DFT results

As dangling bond (backed by two Ga and one In) with added OH near the interface of Al2O3 on In0.5Ga0.5As(110), 0.6 Å deep in In<sub>0.5</sub>Ga<sub>0.5</sub>As, from interface 1 at its top (110) face bordering Al<sub>2</sub>O<sub>3</sub>
functional: TASK
remark: one site in one model; one charge is only metastable; a lower structure may be missing; the passivant doesn't stay bonded at the defect; the defect moves or rebonds away from this site; its depth differs with its charge; the same calculation in HSE06 missed its lab check
(-1/-2) charge transition level above the VBM of In<sub>0.5</sub>Ga<sub>0.5</sub>As: -0.02 eV

H_i near the interface of In<sub>0.5</sub>Ga<sub>0.5</sub>As grown pseudomorphically on InP(001), 3.1 Å deep on the In<sub>0.5</sub>Ga<sub>0.5</sub>As side of interface 1, q = +1 bonds to 1 As, q = -1 bonds to 1 Ga
functional: TASK
remark: one site in one model; the same calculation in HSE06 missed its lab check
(+1/-1) charge transition level above the VBM of In<sub>0.5</sub>Ga<sub>0.5</sub>As: 0.67 eV